First-principles data

PBE+D3(BJ) run on AlIn5Ga2Te3Se5 in Pm finished: average volume per atom = 29.6 Å³/atom